Computed values

* 4H-SiC, C_{i}, 4H polytype, charge +1, spin 1/2, about C1 symmetry, nucleus: C with 4 Si at 1.84 to 1.90 Å, 2.79 Å from the atom with the most spin: r2SCAN on HSE06 geometries (remark: in a test radical the isotropic part was over 25% off the all-electron value) carbon-13 contact hyperfine coupling 26.7 MHz, dipolar part of the ¹³C hyperfine interaction, (A∥ − A_iso)/2 4.44 MHz
* BHOC(CH3)(CHC(CH3)(O)) surface species on Ir(211): rev-vdW-DF2 maximum C–C bond distance in the adsorbate 1.51 Å
* amorphous InGaZnO4 cooled from the melt at 270 K/ps, In atom (with a share of the trapped electrons; neighbours O at 2.11, 2.18, 2.19, 2.44 and 2.58 Å; nearest metal Ga at 2.72 Å; 1.71 Å from the defect) at an O vacancy (charge 0; the missing O was bonded to 2 In and 1 Ga; nearest metals Ga at 1.6 Å, In at 1.7 Å, In at 2.5 Å, In at 3.5 Å and In at 3.5 Å): r2SCAN ΔSCF (remark: not checked against measurements; a learned potential made the glass) indium 3d core-level binding energy minus its mean value in the film without defects -0.03 eV
* an isolated pair of neutral Ge and Tc atoms, lowest electronic state found, relative to the separate atoms: scalar-relativistic Hartree-Fock (remark: not checked against measurements) potential energy of interaction with the atoms 0.7 Å apart 631.1 eV, potential energy of interaction with the atoms 0.8 Å apart 382.4 eV, potential energy of interaction with the atoms 0.9 Å apart 242.2 eV, potential energy of interaction with the atoms 1 Å apart 156.5 eV, potential energy of interaction with the atoms 1.1 Å apart 102.1 eV, potential energy of interaction with the atoms 1.2 Å apart 67.51 eV
* borophosphosilicate glass with three B and two P to 14 Si (modelled as Si28B6P4O75), reaction P-O + NH3 → P-NH2 + H-O of one molecule with one P-O bond, at one 1.56 Å bond picked for a low transition state, with the attacked P bonded to 4 O, and the leaving O to 1 B and 1 P at an angle of 110° to the bond: r2SCAN+rVV10 (remark: the glass is a bond-switching model; other bonds change too; includes a lasting rearrangement of the glass) ZPE(pre-reaction complex) − ZPE(free molecule) − ZPE(empty glass) 0.14 eV, zero-point energy correction to the reaction energy (relative to the free gas and the empty glass) 0.10 eV
* gas-phase dissociative electron attachment e⁻ + Mo(NtBu)(OH) → Mo(NtBu)⁻ + OH: PBE0-D3(BJ)//ωB97X-D3(BJ) (remark: not checked against measurements) reaction threshold energy from thermochemistry at 0 K 4.35 eV
* gas-phase reaction Mo(cyclo[CH2CHCHCHCHCHCH])(CO)2 + SiH3NHSiH3 → MoH(cyclo[CH2CHCHCHCHCHCH])(N(SiH3)2)(CO)2, second reactant: a molecular model of an imide bridge; surface modeled: silicon nitride: ωB97M-V//ωB97X-D3(BJ) (remark: not checked against measurements) enthalpy of the singlet transition state relative to the separated reactants at 298 K -3.9 kJ mol⁻¹
* Si0.5Ge0.5(100)-(2×1), with one H on each dimer atom, etch step H2O2(g) → H2O (near the surface, with no covalent bond to it) + O (on its neighbour Ge and the site's own Si), with the surface's Ge-Si parted (the first reaction of H2O2 near the Si-Ge dimer bond of (*Ge)2(*GeH)SiH), Si site with initial d(Si–H) = 1.49 Å and d(Si–Ge) = 2.38, 2.39, 2.44 Å, 1.22 nm² supercell: HSE06-D3(BJ)//r2SCAN+rVV10 (remark: r2SCAN+rVV10 missed its lab check on barriers; another bond may react more easily; one random arrangement of the alloy) E_a from the adsorbed state 1.08 eV, saddle-point energy relative to the separated reactants 0.86 eV, reverse activation energy 4.92 eV, overall barrier (largest rise from any state to a later one) 1.08 eV
* gas-phase reaction Rh(CH2CHCH2)(CO)2 → Rh(CH2CHCH2)(CO) + CO: a collision-limit estimate on ωB97M-V//PBE0-D3(BJ) with Lindemann falloff (remark: not checked against measurements) log₁₀ k_ub (s⁻¹), upper bound at T = 300 °C and p(N2) = 100 Pa 1.8
* polar orthorhombic (Pca21) HfO2 with Pb on 6.25% of the cation sites and compensating vacancies on 3.12% of the O sites, stress-free, one quasi-random Hf30Pb2O62 cell, single domain, axis 1 the long one and 3 along the polarization as counted from fluorite: GGA-PBEsol (remark: not checked against measurements) C11 344 GPa, C22 338 GPa, C33 339 GPa, C23 112 GPa, C13 100 GPa, C12 125 GPa
* ring-opening step cyclo[CH(O)CHCHCHCH]* -> CHCHCHCHCHO* on the Ru(0001) surface: RPBE//rev-vdW-DF2 reaction barrier measured from the adsorbed reactant 0.77 eV
* Ca-Hf codoped zincblende GaN with 8.33% and 8.33% of the cations replaced, respectively, fully relaxed, single Ga40Ca4Hf4N48 SQS: r2SCAN+rVV10 (remark: not checked against measurements) lattice constant a 4.586 Å